Computed values

## Co4Pd3Ni3 (P3m1), [11-20] axis strained uniaxially by -1%
DFT (PBEsol) results
lattice parameter a: 2.582 Å
lattice parameter c: 20.62 Å
mass per unit volume: 10.27 g/cc
average nearest-neighbor distance: 2.460 Å
shortest Co nearest-neighbour distance: 2.402 Å
distance from Co to its farthest first-shell neighbor: 2.613 Å

## Pb6CdSTe6 (R3m), under biaxial strain of -0.5% in the (0001) plane
DFT (r2SCAN) results
lattice parameter a: 4.497 Å
lattice parameter c: 77.77 Å
mass per unit volume: 7.877 g/cc
average nearest-neighbor distance: 3.161 Å
shortest Cd nearest-neighbour distance: 3.075 Å
distance from Cd to its farthest first-shell neighbor: 3.079 Å